## hcp Ta [P63/mmc]
DFT-r2SCAN results
remark: without LO-TO splitting
ω_max(Γ): 192 1/cm